Computed values

| crystal | space group | theory | remark | highest zone-center phonon frequency [cm⁻¹] |
|---|---|---|---|---|
| LaCu3P2 | C2/m | MACE-MPA-0 (machine-learned potential) | without LO-TO splitting | 310 |
| YScIr | P-62m | GGA-PBEsol | without LO-TO splitting | 272 |
| Pd4Au4Ag | I4/mmm | EAM (force field) | without LO-TO splitting | 164 |
| Ta5Co | Cmmm | PET-OMat-S (machine-learned potential) | without LO-TO splitting | 188 |